DFT results

Ta self-diffusion along the Σ7 (321)[-111] symmetric tilt grain boundary in bcc Ta was studied in DFT (r2SCAN) (remark: this method missed its lab check), where its energy barrier for tantalum-vacancy migration parallel to [-111] equals 0.93 eV and its energy barrier for tantalum-vacancy migration parallel to [1-45] equals 1.23 eV.